First-principles data

## Ag₂ZnPbS₄ (space group I-42m)
SevenNet-l3i5 (machine-learned potential) results
mean atomic volume: 24.2 Å³/atom